Computed values

Within HSE, CrP₄O₁₂ (P-1, no. 2) is found to have a magnitude of the largest Cr magnetic moment within atomic spheres of 2.45 μB and a magnitude of the largest O magnetic moment within atomic spheres of 0.36 μB.
RbBa₄F₁₀ (I4/mmm, no. 139) was studied in HSE, where its magnitude of the largest F magnetic moment within atomic spheres equals 0.26 μB.
LaSmCr₂O₈ (I-4m2, no. 119) was studied in HSE (remark: 4f moments left out), where its magnitude of the largest Cr magnetic moment within atomic spheres equals 0.77 μB.
Within HSE, MgFe₃(P₂O₇)₂ (P2₁/c, no. 14) is found to have a magnitude of the largest Fe magnetic moment within atomic spheres of 3.44 μB.
Within HSE, Mg30CoMnO32 (P4/mmm) is found to have a magnitude of the largest Mn magnetic moment within atomic spheres of 4.18 μB and a magnitude of the largest Co magnetic moment within atomic spheres of 2.59 μB.
Within HSE, K₄UTa₃O₁₂ (Im-3m, no. 229) is found to have a magnitude of the largest U magnetic moment within atomic spheres of 0.87 μB.
CrPaSi2O8 (I-4m2) was studied in HSE, where its magnitude of the largest Cr magnetic moment within atomic spheres equals 2.58 μB.
Ba6RhSe2Br3 (C2/m) was studied in HSE, where its magnitude of the largest Rh magnetic moment within atomic spheres equals 0.12 μB.
Within HSE, CaFeV(P2O7)2 (P1) is found to have a magnitude of the largest Fe magnetic moment within atomic spheres of 4.09 μB and a magnitude of the largest V magnetic moment within atomic spheres of 1.54 μB.
Pa₆BCl₁₅ (Im-3m, no. 229) was studied in HSE, where its magnitude of the largest Pa magnetic moment within atomic spheres equals 0.91 μB.
Ag₃CuCl₈ (C2/m, no. 12) was studied in HSE, where its magnitude of the largest Cu magnetic moment within atomic spheres equals 0.66 μB, its magnitude of the largest Ag magnetic moment within atomic spheres equals 0.41 μB and its magnitude of the largest Cl magnetic moment within atomic spheres equals 0.24 μB.
Within HSE, Na₃ScCr₂O₆ (C2/m, no. 12) is found to have a magnitude of the largest Cr magnetic moment within atomic spheres of 2.49 μB.
Within HSE, NaLi₂PdCl₆ (P1, no. 1) is found to have a magnitude of the largest Pd magnetic moment within atomic spheres of 0.56 μB and a magnitude of the largest Cl magnetic moment within atomic spheres of 0.15 μB.
Within HSE, CsHg₂MnCl₈ (P-1, no. 2) is found to have a magnitude of the largest Mn magnetic moment within atomic spheres of 3.72 μB.
Within HSE, Ba₂CeNiO₅ (Cmc2₁, no. 36) is found to have a magnitude of the largest Ni magnetic moment within atomic spheres of 1.60 μB.
Within HSE, C14H10CuO4 (P21/c) is found to have a magnitude of the largest Cu magnetic moment within atomic spheres of 0.75 μB.
Within HSE, Li3Mn4PaO12 (Im-3) is found to have a magnitude of the largest Mn magnetic moment within atomic spheres of 2.60 μB.
Within HSE, Tl₃Cu₂CdF₉ (P-3m1, no. 164) is found to have a magnitude of the largest Cu magnetic moment within atomic spheres of 0.86 μB.
Within HSE, FrVI₃ (P6₃/mmc, no. 194) is found to have a magnitude of the largest V magnetic moment within atomic spheres of 2.67 μB.
CsCdPdF₆ (Imma, no. 74) was studied in HSE, where its magnitude of the largest Pd magnetic moment within atomic spheres equals 0.56 μB.
KAg2MnCl6 (P1) was studied in HSE, where its magnitude of the largest Mn magnetic moment within atomic spheres equals 4.48 μB, its magnitude of the largest Ag magnetic moment within atomic spheres equals 0.30 μB and its magnitude of the largest Cl magnetic moment within atomic spheres equals 0.14 μB.
NaCrHf₂F₁₁ (P-1, no. 2) was studied in HSE, where its magnitude of the largest Cr magnetic moment within atomic spheres equals 3.15 μB.
Within HSE, RaIrF6 (R-3m) is found to have a magnitude of the largest Ir magnetic moment within atomic spheres of 0.54 μB.
Within HSE, NaPd(SO₄)₂ (C2/m, no. 12) is found to have a magnitude of the largest Pd magnetic moment within atomic spheres of 0.64 μB.
Ca₄NiCo₃Si₈O₂₄ (P1, no. 1) was studied in HSE, where its magnitude of the largest Co magnetic moment within atomic spheres equals 2.64 μB and its magnitude of the largest Ni magnetic moment within atomic spheres equals 1.74 μB.
Within HSE, LaZnFeSnO6 (Pc) is found to have a magnitude of the largest Fe magnetic moment within atomic spheres of 3.94 μB and a magnitude of the largest O magnetic moment within atomic spheres of 0.14 μB.
Within HSE, CuNiSnO₄ (Imma, no. 74) is found to have a magnitude of the largest Ni magnetic moment within atomic spheres of 1.69 μB and a magnitude of the largest Cu magnetic moment within atomic spheres of 0.75 μB.
Cr₂Ti₄O₁₁ (P-1, no. 2) was studied in HSE, where its magnitude of the largest Cr magnetic moment within atomic spheres equals 2.40 μB.
Cs₂IrBr₆ (Fm-3m, no. 225) was studied in HSE, where its magnitude of the largest Ir magnetic moment within atomic spheres equals 0.65 μB.
Sr₂Mn(BO₃)₂ (R-3m, no. 166) was studied in HSE, where its magnitude of the largest Mn magnetic moment within atomic spheres equals 4.26 μB.
C₂₈H₂₄Cu₂N₆O₁₂ (P-1, no. 2) was studied in HSE, where its magnitude of the largest Cu magnetic moment within atomic spheres equals 0.75 μB.
Within HSE, K₃Zn₂IrO₆ (C2/m, no. 12) is found to have a magnitude of the largest Ir magnetic moment within atomic spheres of 0.96 μB and a magnitude of the largest O magnetic moment within atomic spheres of 0.12 μB.